First-principles data

1. AgC8CuN8Ni2 (Amm2): PET-OMat-S+D3(BJ) (machine-learned potential) (remark: doubtful: the cell and its end members may not have kept one structure) energy of mixing from NiCuC4N4 and NiAgC4N4 in the Cmcm structure 12.29 meV/atom